DFT results

Task: estimate the r²SCAN result for SrRu4As12 (Im-3).
Answer: elastic stiffness C11 243 GPa, elastic stiffness C12 76.6 GPa and elastic stiffness C44 74.8 GPa